Simulation summary

iridium (Ir) [R-3m, no. 166] by MEAM (force field) → E − E_fcc 26.68 meV/atom
hcp gold, hcp (A3) input geometry by RPA@r2SCAN → E − E_fcc 7.26 meV/atom